First-principles data

ωB97X-D3(BJ) run on gas-phase oxidative addition CuCp + CH3OH → CuH(CH3O)Cp finished: Hirshfeld charge on the Cu in the first reactant = 0.42 e, O-H distance (reacting bond in the second reactant) = 0.96 Å, O-H Mayer bond order (reacting bond in the second reactant) = 0.98, Hirshfeld charge on the O in the second reactant = -0.26 e